First-principles data

Ta4ReC4 (I4/m) (spin-orbit: if heavy) was studied in Eliashberg theory (on r2SCAN's linear response, with PBEsol's spin-orbit correction), where its coherence length without defects in r2SCAN, with any correction for spin-orbit coupling equals 70 nm, its spread of the superconducting gap over the Fermi surface in r2SCAN, with any correction for spin-orbit coupling equals 24 % and its product of λ and the phonons' mean square energy in r2SCAN, with any correction for spin-orbit coupling equals 918 meV².
Nd3HgHf3SbO14 (P3_121, no. 152) was studied in r2SCAN, where its density equals 8.38 g/cm³ and its energy above competing phases equals -17 meV/atom.
Within Boltzmann equation in PET-OMat, on a structure that the potential relaxed and DFT didn't, VF2 (Pmn21) (temperature: 300) is found to have a mean width of the phonons, as a share of their frequency, at 300 K by the Boltzmann equation in a learned potential of 1.20 %, a share of the lattice thermal conductivity that is tunnelling between modes at 300 K by the Boltzmann equation in a learned potential of 5.00 %, a share of the heat-carrying phonons' scattering that is by four-phonon collisions at 300 K by the Boltzmann equation in a learned potential of 9.0 % and a free path beyond which half of the heat is carried at 300 K by the Boltzmann equation in a learned potential of 23.8 nm.
AgBS2 (I-42d, no. 122) was studied in r2SCAN+rVV10, where its density equals 4.76 g/cm³, its energy above competing phases equals 11 meV/atom and its cohesive energy equals 4.23 eV/atom.
AlTi6N4 (P63/mmc) was studied in r2SCAN, where its formation energy equals -1.58 eV per atom.
W2RhPt3 (Cm, no. 8) was studied in the Boltzmann equation for a metal (r2SCAN, scaled by Ziman's formula, with PBEsol's spin-orbit correction), where its phonon-limited resistivity at 77 K by Ziman's formula in r2SCAN, with any correction for spin-orbit coupling equals 2.64 μΩ cm.
Within r2SCAN+U, Lu2CrTaO7 (P4122) is found to have a volume of 11.7 Å³ per atom.
RbBaTiTaO6 (P3m1) was studied in r2SCAN, where its density equals 6.61 g/cm³, its energy above competing phases equals 31 meV/atom and its cohesive energy equals 6.36 eV/atom.
Within r2SCAN, the (051) face of Ta2VIr3Ge3 (Imm2, no. 44) (remark: may be polar) is found to have a surface energy of 2.35 J/m².
Within Boltzmann equation in r2SCAN, CsKMgBr2Cl2 (Pmc2_1, no. 26) (temperature: 300) is found to have a mean width of the phonons, as a share of their frequency, at 300 K by the Boltzmann equation in r2SCAN of 8.83 %.
The (0001) surface of SbN (P63mc) was studied in r2SCAN (remark: may be polar), where its surface energy equals 0.15 J/m².
HfTaMn3Co5Sb5 (Imm2, no. 44) was studied in r2SCAN, where its density equals 9.15 g/cm³, its cohesive energy equals 4.31 eV/atom and its states at Fermi level equals 0.379 per eV per atom.
Within r2SCAN's bands fitted to HSE06's (with spin-orbit coupling), Ag2HgGeTe4 (I-4) is found to have a band gap of the bands used, in HSE06 with spin-orbit coupling, negative for an overlap of 0.33 eV.
Ba3Au4Al4 (Immm, no. 71) (spin-orbit: if heavy) was studied in Eliashberg theory (on r2SCAN's linear response, with PBEsol's spin-orbit correction), where its superconducting temperature by isotropic Eliashberg theory equals 1.7 K, its superconducting temperature by anisotropic Eliashberg theory in r2SCAN, with any correction for spin-orbit coupling equals 1.9 K, its electron-phonon coupling λ equals 0.66, its logarithmic mean energy of the phonons that couple in r2SCAN, with any correction for spin-orbit coupling equals 8.0 meV, its Sommerfeld coefficient γ in r2SCAN, with any correction for spin-orbit coupling equals 25.08 mJ/(mol K²) and its London penetration depth without defects in r2SCAN, with any correction for spin-orbit coupling equals 82 nm.
Within r2SCAN, Mg2Mo3O8 (R3m, no. 160) is found to have a formation energy of -2.34 eV per atom.
Within HSE06, on the structure from r2SCAN, of the electrons alone, at long wavelengths, TiSnO4 (Pbca, no. 61) is found to have a birefringence in HSE06 of 0.024 and a refractive index in HSE06 of 2.160.
The (20-21) face of VO (P6_3/mmc, no. 194) was studied in r2SCAN, where its surface energy equals 1.90 J/m².
Within HSE06, LiMgScTeSe2 (R3m, no. 160) is found to have a calculated band gap of 1.64 eV.
Within HSE06, AgTaTeO6 (Imma, no. 74) is found to have a calculated band gap of 3.59 eV.
Within ensemble Monte Carlo (on r2SCAN's valleys corrected by HSE06, with an input set by hand), chalcopyrite MgSnP2 (bands: hse06, direction: fastest, kelvin: 600, field: 100, length: 50, height: 0.6) (remark: with an input chosen by hand) is found to have a mean velocity of electrons over their first 50 nm at 100 kV/cm and 600 K of 1.93 10⁷ cm/s and an electron mobility along the field by Monte Carlo at 600 K of 460 cm²/(V s).
Within r2SCAN, delafossite CoPdO2 (R-3m, no. 166) is found to have a formation energy of -1.07 eV per atom.
The (112) surface of NbBO4 (I41/amd) was studied in r2SCAN, where its surface energy equals 0.97 J/m².
Mg4RhPd6As6 (Im-3m, no. 229) was studied in r2SCAN, where its formation energy equals -0.58 eV per atom.
Within r2SCAN with independent particles and G0W0's gap, at long wavelengths, Zn2Ti3O8 (P-1, no. 2) (gap: G0W0, wavelength: 589, thickness: 500) is found to have a long-wave refractive index by independent particles of 2.16 and a long-wave birefringence by independent particles of 0.203.
AsTe3 (R-3m, no. 166) was studied in r2SCAN+rVV10, where its formation energy equals 0.10 eV per atom.
The (110) face of Cs4Ti3SiB4O16 (I-42m, no. 121) was studied in r2SCAN, where its surface energy equals 0.45 J/m².
The (110) surface of Hf2Nb9Tc (P4/mmm) was studied in r2SCAN, where its work function equals 4.51 eV.
Within r2SCAN, Ti4Be5Si3 (Amm2, no. 38) is found to have a volume of 11.7 Å³ per atom.
Within r2SCANh, BaCd(O2)2 (P2_1/c, no. 14) is found to have a calculated least direct gap of 3.36 eV and a density of 5.83 g/cm³.
spinel MgNi2O4 was studied in r2SCAN, where its volume equals 9.9 Å³ per atom.
CsMn3AuTe4 (Ima2) was studied in r2SCAN+rVV10, where its largest atomic moment equals 4.28 μB, its magnetisation equals 0.00 T and its lead of parallel spins over the best other order equals -241 meV per magnetic atom.
CsKSb (R-3m, no. 166) was studied in HSE06, where its calculated band gap equals 0.78 eV.